First-principles data

Zn₂SnSe₄ (space group I4̄), zinc monovacancy, site 2a at 0 0 0
functional: r2SCAN+rVV10 with HSE06 band edges
remark: further charges may be stable
ZPL of the conduction-band-to-defect transition (initial charge state -1): 0.84 eV
Franck-Condon shift d_FC for capture of an electron by a center of charge -1: 0.30 eV
average vibrational quantum for electron capture by a centre of charge -1: 19 meV
lower bound on the HR factor for electron capture at charge -1: 15.8
classical barrier for nonradiative electron capture in the -1 charge state: 0.25 eV
luminescence peak if a centre of charge -1 captures an electron radiatively: 0.54 eV

rock-salt columbium carbide, (110) slab, NbC-terminated, with NbC beneath
functional: r2SCAN
surface energy σ: 3.2 J m-2
measured: NbC (Fm-3m): mean surface energy = 2.35 J/m²